non-crystalline Ga-Zn oxide of metal composition Ga:Zn = 5:1, H atom (neighbours Ga at 1.62 Å (which has 3 O), Zn at 1.79 Å (3 O); nearest O at 2.58 and 2.61 Å) at an O vacancy with one H 2.2 Å away (charge 0; as H on metal; the missing O was bonded to 2 Ga and 1 Zn; the metals nearest to the vacant site are Ga at 1.8 Å, Ga at 2.0 Å, Zn at 2.4 Å, Ga at 3.1 Å and Ga at 3.1 Å); DFT-r2SCAN (remark: not checked against measurements; a learned potential made the glass; this form is never the stable one in HSE06); isotropic ¹H hyperfine coupling 6.3 MHz; principal ¹H hyperfine value (smallest in size) 4.1 MHz; principal ¹H hyperfine value (middle in size) 5.0 MHz; principal ¹H hyperfine value (largest in size) 9.9 MHz
amorphous In-Ga oxide (In:Ga = 2:1), H atom (neighbours Ga at 1.59 Å (which has 3 O), In at 2.16 Å (5 O); nearest O at 2.31 and 2.36 Å) at an O vacancy with one H 2.7 Å away (charge 0; as H on metal; the missing O was bonded to 2 In and 2 Ga; the metals nearest to the vacant site are In at 1.9 Å, Ga at 2.1 Å, In at 2.2 Å, Ga at 2.5 Å and Ga at 3.6 Å); DFT-r2SCAN (remark: not checked against measurements; a learned potential made the glass; this form is never the stable one in HSE06); isotropic ¹H hyperfine coupling 84.6 MHz; principal ¹H hyperfine value (smallest in size) 81.6 MHz; principal ¹H hyperfine value (middle in size) 82.6 MHz; principal ¹H hyperfine value (largest in size) 89.6 MHz
amorphous InGaZnO4 (cooled at 270 K/ps), H atom (neighbours Zn at 1.72 Å (which has 3 O), Zn at 1.73 Å (3 O); nearest O at 2.54 and 2.77 Å) at an O vacancy holding one H (charge 0; as H on metal; the missing O was bonded to 1 In, 1 Ga and 2 Zn; nearest metals Ga at 1.8 Å, Zn at 1.9 Å, Zn at 2.2 Å, In at 2.4 Å and Zn at 3.4 Å); DFT-r2SCAN (remark: not checked against measurements; a learned potential made the glass; it may ionize in a larger cell; this form is never the stable one in HSE06); isotropic ¹H hyperfine coupling 107 MHz; principal ¹H hyperfine value (smallest in size) 104 MHz; principal ¹H hyperfine value (middle in size) 105 MHz; principal ¹H hyperfine value (largest in size) 113 MHz